First-principles data

1. C19H15N3OS in P21: r2SCAN+rVV10 N 2p electron count per atom (filled states) 3.6, nitrogen 2p band centre (filled states only, valence band top at zero) -3.98 eV, S 3p electron count per atom (filled states) 3.9, sulfur 3p band centre (filled states only, valence band top at zero) -2.88 eV
2. NaPbClF₂ in Cmcm: r2SCAN shifted to the HSE06 gap + spin-orbit coupling direct absorption onset at α = 1 μm⁻¹ 5.20 eV, calculated absorption edge offset above Eg 0.36 eV, direct absorption onset at α = 10 μm⁻¹ 5.25 eV, α_direct at λ = 589 nm 0.00 per μm, ideal solar conversion efficiency of a 0.5 micron thick PV cell without phonon-assisted absorption 0.0 %